Computed values

[PBEsol on HSE06 geometries] rutile GeO2 [P42/mnm], F on O's site next to a vacancy of Ge, charge -2, spin 1/2, about Cs symmetry, nucleus: Ge with 6 O at 1.77 to 1.95 Å, 3.36 Å from the atom with the most spin, mean of 2 alike (remark: the isotropic part lacks core polarization): ⁷³Ge Fermi contact hyperfine interaction = 2.22 MHz, uniaxial part (A∥ − A_iso)/2 of the Ge-73 hyperfine tensor = -0.04 MHz
[HSE06] zincblende Si0.5Ge0.5 [F-43m], Si vacancy defect, an ordered alloy, charge +1, spin 1/2, about C3v symmetry, nucleus: Ge with 4 Si at 2.40 to 2.41 Å, 4.0 Å from the atom with the most spin, mean of 3 alike (remark: sensitive to the k-mesh; the isotropic part lacks core polarization): ⁷³Ge Fermi contact hyperfine interaction = -9.43 MHz, uniaxial part (A∥ − A_iso)/2 of the Ge-73 hyperfine tensor = -2.22 MHz
[PBEsol on HSE06 geometries] diamond-cubic Ge [Fd-3m], vacancy of Ge next to a vacancy of Ge, at the measured lattice, charge -3, spin 1/2, about C1 symmetry, nucleus: Ge with 3 Ge at 2.50 to 2.52 Å, 5.36 Å from the atom with the most spin (remark: probably depends on the cell's size; sensitive to the k-mesh; the isotropic part lacks core polarization): ⁷³Ge Fermi contact hyperfine interaction = -46.9 MHz, uniaxial part (A∥ − A_iso)/2 of the Ge-73 hyperfine tensor = -0.95 MHz
[r2SCAN on HSE06 geometries] diamond cubic silicon, Ge substitutional neighboring a native Si interstitial, charge +1, spin 1/2, about Cs symmetry, nucleus: Ge with 4 Si at 2.39 to 2.43 Å, part of the defect, 3.09 Å from the atom with the most spin (remark: this charge is never the stable one; the isotropic part lacks core polarization): ⁷³Ge Fermi contact hyperfine interaction = -8.94 MHz, uniaxial part (A∥ − A_iso)/2 of the Ge-73 hyperfine tensor = -0.58 MHz